Calculated properties

Task: estimate the DFT-HSE06 result for Ca2La4Ti5O18 [R-3m].
Answer: calculated least direct gap 3.87 eV and calculated band gap with spin-orbit coupling 3.86 eV

Task: estimate the DFT-r2SCAN result for Cu2Au [I4/mmm, no. 139].
Answer: colour CIELAB (L*) 86, colour CIELAB (a*) 2, colour CIELAB (b*) 9 and colour CIELAB (C*) 9

Q: What does r2SCAN+rVV10 shifted to the HSE06 gap give for BaLaInS4 [P21/m]?
A: The refractive index at long wavelengths is 2.33, the electronic permittivity is 5.44, the refractive index at 589 nm is 2.45, the birefringence at long wavelengths is 0.084, the birefringence at 589 nm is 0.080 and the onset of direct absorption at 1 per μm is 3.52 eV.

Task: estimate the r2SCAN+rVV10 result for Na2BaPbBr6 [R3, no. 146].
Answer: calculated band gap 4.14 eV

Q: What does DFT-r2SCAN give for K2Ni2HfSe4 [P-1, no. 2]?
A: The volume is 22.8 Å³/atom.

Q: What does r2SCAN+rVV10 give for W2TeSe3 [P3m1]?
A: The bulk modulus is 50 GPa.

Q: What does r2SCAN+rVV10 shifted to the HSE06 gap give for RbLiPbBr4 [P21/m, no. 11]?
A: The onset of direct absorption at 1 per μm is 4.39 eV, the calculated onset above band gap is 0.07 eV, the onset of direct absorption at 10 per μm is 4.73 eV, the direct absorption at 589 nm is 0.00 per μm and the efficiency of an ideal solar cell 0.5 μm thick by direct absorption is 0.0 %.

Q: What does DFT-r2SCAN give for SrY2F8 [P4/mmm, no. 123]?
A: The elastic constant (C11) is 159 GPa, the elastic constant (C12) is 52.4 GPa, the elastic constant (C13) is 34.3 GPa, the elastic constant (C33) is 107 GPa, the elastic constant (C44) is 30.8 GPa and the elastic constant (C66) is 44.4 GPa.

Q: What does DFT-r2SCAN give for Rh2Cm2O7 [Fd-3m, no. 227]?
A: The formation energy with spin-orbit coupling is -2.147 eV/atom and the states at Fermi level with spin-orbit coupling is 0.31 per eV per atom.

Task: estimate the DFT-r2SCAN result for ScHfAu6 [Pmm2, no. 25].
Answer: colour CIELAB (L*) 76, colour CIELAB (a*) -1, colour CIELAB (b*) 8 and colour CIELAB (C*) 8

Task: estimate the DFT-HSE06 result for Cd2ScSbO6 [R3, no. 146].
Answer: calculated least direct gap 3.64 eV, calculated band gap with spin-orbit coupling 3.63 eV and calculated least direct gap with spin-orbit coupling 3.63 eV

Q: What does r2SCAN+rVV10 give for Li3VO4·8H2O [P1]?
A: The bulk modulus is 43 GPa.

Q: What does DFT-r2SCAN give for Mo3FeNiN [P213, no. 198]?
A: The bulk modulus is 270 GPa.

Q: What does r2SCAN+rVV10 shifted to the HSE06 gap give for C12H17FN2O3 [P-1, no. 2]?
A: The refractive index at long wavelengths is 1.67, the electronic permittivity is 2.77, the refractive index at 589 nm is 1.70, the birefringence at long wavelengths is 0.285, the birefringence at 589 nm is 0.333 and the Abbe number is 26.

Q: What does r2SCAN+rVV10 give for C13H9BF2N2S [Cc, no. 9]?
A: The electrons per atom (filled shells, C 2p) is 2.8, the band centre from the valence band top (filled shells, C 2p) is -4.78 eV, the electrons per atom (filled shells, H 1s) is 0.7, the band centre from the valence band top (filled shells, H 1s) is -6.44 eV, the electrons per atom (filled shells, B 2p) is 1.1 and the band centre from the valence band top (filled shells, B 2p) is -6.81 eV.

Q: What does DFT-r2SCAN give for Sr2Ag3In2 [Cmcm, no. 63]?
A: The energy of formation is -0.36 eV/atom.